Simulation summary

| Compound | Symmetry | Case | Functional | Remark | Result |
|---|---|---|---|---|---|
| monoclinic nickel(II) metavanadate(001) surface | C2/c, #15 | thickness t = 10.6 Å | hybrid DFT (HSE06) | - | mean NN distance 1.690 angstrom; vertical distance between the film's topmost and bottommost nuclei 10.94 angstrom; shortest interatomic distance 1.557 angstrom |
| monoclinic ordered Hf₀.₅Ti₀.₅S₂(100) surface | P2₁, #4 | thickness t = 5.8 Å | hybrid DFT (HSE06) | - | mean NN distance 2.391 angstrom; vertical distance between the film's topmost and bottommost nuclei 3.316 angstrom; shortest interatomic distance 2.308 angstrom |
| RbMgIrCl6 | P312 | (11-20) surface, 6.3 Å film | hybrid DFT (HSE06) | - | mean NN distance 2.391 angstrom; vertical distance between the film's topmost and bottommost nuclei 5.905 angstrom; shortest interatomic distance 2.245 angstrom |
| trigonal IrLaSbO₆(112̄0) surface | P312, #149 | thickness t = 7.9 Å | DFT (r2SCAN) | - | mean NN distance 1.980 angstrom; vertical distance between the film's topmost and bottommost nuclei 7.135 angstrom; shortest interatomic distance 1.867 angstrom |
| tetragonal CrMo₄V₄(110) surface | I4/mmm, #139 | thickness t = 12.8 Å | DFT (r2SCAN) | - | mean NN distance 2.553 angstrom; vertical distance between the film's topmost and bottommost nuclei 10.60 angstrom; shortest interatomic distance 2.457 angstrom |
| NaO4I | C2/c | (001) surface, 8.8 Å film | DFT (r2SCAN) | - | mean NN distance 1.887 angstrom; vertical distance between the film's topmost and bottommost nuclei 7.916 angstrom; shortest interatomic distance 1.770 angstrom |
| tetragonal Pd₂NpSi₂(100) surface | I4/mmm, #139 | thickness t = 4.0 Å | DFT (PBEsol) | not the ground state | mean NN distance 2.486 angstrom; vertical distance between the film's topmost and bottommost nuclei 2.247 angstrom; shortest interatomic distance 2.377 angstrom |
| GaPtCoTi | - | (100) slab, t ≈ 10 Å, outermost Ga atoms replaced with Al | DFT (PBEsol) | - | mean NN distance 2.528 angstrom; separation of the outermost nuclei along the surface normal 8.192 angstrom; dNN between a substituted site and the rest of the film 2.598 angstrom |
| Cd₂Sm | - | (101̄0) slab, t ≈ 9 Å, outermost Cd atoms replaced with Li | DFT (PBEsol) | - | mean NN distance 3.036 angstrom; separation of the outermost nuclei along the surface normal 7.578 angstrom; dNN between a substituted site and the rest of the film 2.942 angstrom |
| tetragonal VZrGe(001) surface | I4/mmm, #139 | thickness t = 7.2 Å | DFT (r2SCAN) | - | mean NN distance 2.649 angstrom; vertical distance between the film's topmost and bottommost nuclei 4.635 angstrom; shortest interatomic distance 2.633 angstrom |
| CaMgZn2Al | I-4m2 | (100) surface, 10.5 Å film | DFT (r2SCAN) | - | mean NN distance 2.647 angstrom; vertical distance between the film's topmost and bottommost nuclei 8.469 angstrom; shortest interatomic distance 2.413 angstrom |
| InAgTi | - | (112̄0) slab, t ≈ 9 Å, outermost Ag atoms replaced with Mg | DFT (PBEsol) | - | mean NN distance 2.797 angstrom; separation of the outermost nuclei along the surface normal 7.735 angstrom; dNN between a substituted site and the rest of the film 2.931 angstrom |